Computed values

r2SCAN on HSE06 geometries gives the Cd_i defect in diamond cubic silicon (q = +1, S = 1/2, approximately Td symmetry) (remark: this charge is never the stable one; probably depends on the cell's size) a net spin on all the Cd atoms of 0.13 electrons and a net spin on all the Si atoms of 0.87 electrons.